DFT results

crystal	space group	functional	lowest Γ-point phonon frequency excluding acoustic modes (imaginary reported as negative) [cm⁻¹]
Ru6Ag6CuNi3	Fmm2, No. 42	SevenNet-l3i5 (machine-learned potential)	62.34
Al5GaSb5As	P1	PBEsol	58.19
CoReSe4	Cmmm, No. 65	PET-OMAD-S (machine-learned potential)	20.17
Ta2CoPt2CuAl2	P-4m2, No. 115	MACE-MPA-0 (machine-learned potential)	-82.00